{"formula": "fluorite-type NiSi2", "case": "(311) face, treated as non-magnetic", "xc": "DFT (LDA)", "surface energy γ [J/m^2]": 1.6}
{"formula": "BiGa2La5", "sg": "I4/mcm", "case": "(112) face", "xc": "r²SCAN+rVV10", "surface energy γ [J/m^2]": 1.0}
{"formula": "GeS2", "sg": "I-42d", "case": "(101) surface", "xc": "DFT (r2SCAN)", "surface energy γ [J/m^2]": 0.6}
{"formula": "Hf2Sb2H", "sg": "C2/m", "case": "(20-1) face", "xc": "DFT (r2SCAN)", "surface energy γ [J/m^2]": 0.8}
{"formula": "Tl3Pt2", "sg": "R-3c", "case": "(10-14) face", "xc": "DFT (r2SCAN)", "remark": "perhaps lowered by a distortion", "surface energy γ [J/m^2]": 0.5}
{"formula": "Rh2Ge3", "sg": "P6_3/mmc", "case": "(10-11) face", "xc": "DFT (r2SCAN)", "surface energy γ [J/m^2]": 1.2}
{"formula": "TaCuO3", "sg": "C2/m", "case": "(11-1) face", "xc": "DFT (r2SCAN)", "surface energy γ [J/m^2]": 0.8}
{"formula": "ReTaC", "sg": "P4/nmm", "case": "(110) face", "xc": "DFT (r2SCAN)", "surface energy γ [J/m^2]": 2.3}
{"formula": "Ga2ZnSiAs4", "sg": "I-42m", "case": "(110) face", "xc": "r²SCAN+rVV10", "surface energy γ [J/m^2]": 0.9}
{"formula": "SrAg9Ga2", "sg": "I41/amd", "case": "(110) surface", "xc": "DFT (r2SCAN)", "surface energy γ [J/m^2]": 0.8}
{"formula": "RhNi3Ge4", "sg": "Pm", "case": "(10-1) face, treated as non-magnetic", "xc": "DFT (r2SCAN)", "surface energy γ [J/m^2]": 1.6}
{"formula": "ordered Ba0.5Ca0.5Sb2", "sg": "Pm", "case": "(011) face", "xc": "r²SCAN+rVV10", "surface energy γ [J/m^2]": 0.6}
{"formula": "PtTi2N", "sg": "Cmcm", "case": "(011) face", "xc": "DFT (r2SCAN)", "remark": "perhaps lowered by a distortion", "surface energy γ [J/m^2]": 1.8}
{"formula": "Zr5LiTe10", "sg": "P-1", "case": "(01-1) face, terminated at a different atomic plane", "xc": "r²SCAN+rVV10", "surface energy γ [J/m^2]": 0.2}
{"formula": "Zr6O", "sg": "P222_1", "case": "(010) face", "xc": "DFT (r2SCAN)", "surface energy γ [J/m^2]": 1.9}
{"formula": "In2AlP3", "sg": "I-4m2", "case": "(100) surface", "xc": "DFT (r2SCAN)", "surface energy γ [J/m^2]": 0.8}